* HfTiTaNbN4 in P2/m: DFT-PBEsol D(E) averaged from about 0.2 eV below to about 0.2 eV above E_F 0.380 states/eV per atom
* indium aluminum antimonide InAlSb2 in P-4m2: revTPSS harmonic average of the effective mass of holes over crystal directions 0.107 m0
* cadmium zinc oxide CdZn3O4 in P-43m: DFT-PBEsol (remark: doubtful: the gap is so narrow that the bands may be inverted) harmonic average of the effective mass of holes over crystal directions 0.165 m0
* GeSb2S4 in R-3m: LAK D(E) averaged from about 0.2 eV below to about 0.2 eV above E_F 0.389 states/eV per atom
* strontium titanium iron oxide Sr2TiFeO6 in Fm-3m: SCAN (remark: doubtful: the run may have ended in a false, metastable or unconverged electronic or spin state) magnetic moment per atom 0.20 μB per atom
* strontium lanthanum copper oxide SrLa2Cu2O6 in I4/mmm: DFT-PBEsol D(E) averaged from about 0.4 eV below to about 0.4 eV above E_F 0.171 states/eV per atom
* BaSrPt10 in P6/mmm: DFT-PBEsol D(E) averaged from about 0.4 eV below to about 0.4 eV above E_F 0.750 states/eV per atom
* Hf2ZrGeO8 in P2, keeping the Hf2TiGeO8 lattice: DFT-r2SCAN electron effective mass m* 1.35 m0